crystal  space group  theory  remark  result
trigonal Mn2PCl  P3m1, #156  PET-OMat-S (machine-learned potential)  not the ground state  ΔH_f -0.18 eV per atom
trigonal CdHgZnTe3  P3m1, #156  PET-MAD-S 1.6 (machine-learned potential)  -  second-order elastic constant C44 14.09 GPa; Hill-averaged Poisson ratio 0.331; polycrystalline longitudinal sound velocity 3.116 km/s; isotropic aggregate V_S 1.566 km/s; Debye temperature Θ_D from the average sound velocity 163.1 K